[r2SCAN] BeSnPAs (space group I2_12_12_1): electron effective mass = 0.32 m_e
[r2SCAN+D3(BJ)-ATM+SOC] CsAg2F3 (space group Immm): electron effective mass = 0.46 m_e